Formula & System & Functional & Remark & Result \\
\hline
low-density a-InGaZnO$_{4}$ (ρ = 4.75 g/cm³) & O atom (neighbours Ga at 1.87 Å (which has 4 O), In at 2.11 Å (4 O), In at 2.12 Å (5 O); 3.29 Å from the defect) at an O vacancy (charge 0; the missing O was bonded to 3 In and 1 Ga; nearest metals In at 1.6 Å, In at 2.2 Å, In at 2.5 Å, Ga at 2.6 Å and Zn at 3.4 Å) & r²SCAN with a full core hole & such values missed their lab check; a learned potential made the glass & chemical shift of the O K absorption edge onset vs. the same atom with the defect absent -0.53 eV; O K-edge XAS spectral centroid relative to that of the same atom in the absence of the defect 0.40 eV \\
amorphous InGaZnO_x (In/Ga/Zn molar ratio 3/2/1) & O atom (of a hydroxyl; neighbours Zn at 2.14 Å (which has 5 O), In at 2.18 Å (5 O), In at 2.36 Å (6 O), In at 2.50 Å (6 O); H at 0.978 Å; 0.98 Å from the defect) at interstitial H (charge +1; as a hydroxyl; nearest metals In at 2.3 Å, In at 2.5 Å, In at 2.6 Å, Zn at 2.7 Å and In at 2.8 Å) & r²SCAN with half a core hole & such values missed their lab check; a learned potential made the glass & chemical shift of the O K absorption edge onset vs. the same atom with the defect absent 2.12 eV; O K-edge XAS spectral centroid relative to that of the same atom in the absence of the defect 1.37 eV \\
a-GaZnO (Ga:Zn = 2:1) & O atom (neighbours Ga at 1.84 Å (which has 4 O), Ga at 1.87 Å (4 O), Zn at 2.06 Å (2 O); 3.32 Å from the defect) at an O vacancy (charge 0; the missing O was bonded to 2 Ga and 2 Zn; nearest metals Zn at 1.6 Å, Zn at 1.6 Å, Ga at 1.9 Å, Ga at 2.5 Å and Ga at 3.5 Å) & LAK with a full core hole on r²SCAN geometries & such values missed their lab check; a learned potential made the glass & chemical shift of the O K absorption edge onset vs. the same atom with the defect absent -0.46 eV; O K-edge XAS spectral centroid relative to that of the same atom in the absence of the defect -0.06 eV \\
amorphous In-Ga-Zn oxide (In:Ga:Zn = 3:1:2) & O atom (of those within 4 Å) whose 1s level changes most at an O vacancy (charge +2) & r²SCAN with a full core hole & such values missed their lab check; a learned potential made the glass; some sites aren't minima in HSE06; some sites include a lasting rearrangement of the glass & edge-onset shift ΔE in the O K-edge absorption spectrum versus the same atom in the defect-free host, highest of 29 sites 0.62 eV; site-to-site variation in the shift of the oxygen K-edge onset (1σ, 29 sites) 0.43 eV; shift of the O K-edge absorption onset relative to the same atom without the defect, mean over the 6 sites bonded to 2 In, 1 Ga and 1 Zn -0.10 eV; shift in the O K-edge absorption threshold from that of the same atom with no defect, average of the 5 sites with bonds to 2 indium and 2 zinc atoms -0.10 eV; shift of the O K-edge absorption onset relative to the same atom without the defect, mean over the 3 sites bonded to 3 In -0.30 eV; shift of the O K-edge absorption onset relative to the same atom without the defect, mean over the 3 sites bonded to 1 In, 1 Ga and 1 Zn -0.35 eV \\